NbCoTe2 (space group P2_1/c, #14) was studied in r²SCAN+rVV10, where its magnetic moment per atom equals 0.00 μB per atom. BeCdSn2P4 (space group I-4) was studied in HSE06 hybrid DFT, where its magnetic moment per atom equals 0.00 μB per atom. SnSc3O (space group P4/mbm, #127) was studied in r²SCAN+rVV10, where its magnetic moment per atom equals 0.00 μB per atom. Sc4As3S (space group R-3m, #166) was studied in r²SCAN+rVV10, where its magnetic moment per atom equals 0.00 μB per atom. Within r2SCAN meta-GGA, Mg2Rb2S3 (space group C2/m, #12) is found to have a magnetic moment per atom of 0.00 μB per atom. Within r2SCAN meta-GGA, skutterudite Co2Ge3S3 is found to have a magnetic moment per atom of 0.00 μB per atom. Within r2SCAN meta-GGA, ZnIr4B3 (space group Pmmm, #47) is found to have a magnetic moment per atom of 0.00 μB per atom. CrB-type strontium monosilicide was studied in r²SCAN+rVV10, where its magnetic moment per atom equals 0.00 μB per atom. Within r2SCAN meta-GGA, CrB-type HfAl (space group Cmcm) is found to have a magnetic moment per atom of 0.00 μB per atom. Cs3BAs2 (space group C2/c, #15) was studied in r2SCAN meta-GGA, where its magnetic moment per atom equals 0.00 μB per atom. CuZrSi (space group Pnma, #62) was studied in r2SCAN meta-GGA, where its magnetic moment per atom equals 0.00 μB per atom. Within r2SCAN meta-GGA, Ta16Sc15SbO64 (space group C2, #5) is found to have a magnetic moment per atom of 0.00 μB per atom.